Calculated properties

Task: estimate the PBEsol result for a kink in the close-packed A ledge with a square microfacet on the (111) surface plane of cubic cobalt metal (#225) (from the unreconstructed (659) vicinal surface, kink spacing 8.6 Å, terrace width 8.1 Å).
Answer: lowering of the kink energy by relaxation 29 meV and number of missing neighbours per kink (within 2.94 Å, beyond the straight step's) 1